Compound  Case  Method  Remark  Result
supported Pd4 cluster on the bare (10-10) facet of ZnO in the wurtzite (B4) structure  lowest-energy structure found, unreacted with the surface  PBEsol  the same calculation in r2SCAN+rVV10 missed its lab check  binding energy per atom against isolated adatoms (positive if bound) 0.88 eV; energy to detach one atom as an isolated adatom 1.38 eV; energy per atom relative to the bulk metal 1.50 eV; binding energy per atom against free atoms (positive if bound) 2.94 eV; energy to split into adsorbed clusters of 2 and 2 atoms 2.24 eV
gas-phase ligand-exchange reaction BBr3 + BCl3 → BBr2Cl + BBrCl2  -  ωB97M-V//ωB97X-D3(BJ)  not checked against measurements  reaction enthalpy at 298 K 0.3 kJ/mol; Gibbs energy of reaction at 100 °C and 1 bar -6.6 kJ/mol; Gibbs energy of reaction at 200 °C and 1 bar -8.5 kJ/mol; Gibbs energy of reaction at 300 °C and 1 bar -10.5 kJ/mol; Gibbs energy of reaction at 400 °C and 1 bar -12.4 kJ/mol